Q: What does r2SCAN give for Ba2CoIr3As4 [#21]?
A: The formation energy is -0.73 eV/atom.

Task: estimate the HSE06 result for BaLaIr [P3m1].
Answer: formation energy -0.44 eV/atom

Task: estimate the MS-PBEl result for LaYSbSe [P2/m].
Answer: formation energy -1.57 eV/atom

Q: What does LDA give for Ba2Mg2Te3Se [Pm]?
A: The formation energy is -1.39 eV/atom.